- TiZrPbSrO6 (Pmm2, no. 25): r2SCAN mean distance from Sr to its 4 nearest neighbours 2.656 Å
- PbSrBa2F4Cl2I2 (Pm, no. 6): PBEsol mean distance from Sr to its 4 nearest neighbours 2.520 Å, mean distance from Pb to its 4 nearest neighbours 2.511 Å